DFT results

benzene adsorbed on bare Co(0001), adsorbed without dissociation, 1.19/nm² by rev-vdW-DF2 => closest bonding distance of adsorbate C to surface Co 2.02 Å